Computed values

## Nb2MoAu2 (I4/mmm), (112) surface
r2SCAN+rVV10 results
WF: 4.31 eV

## Cr2C (Pnnm), (110) surface
r2SCAN results
WF: 4.16 eV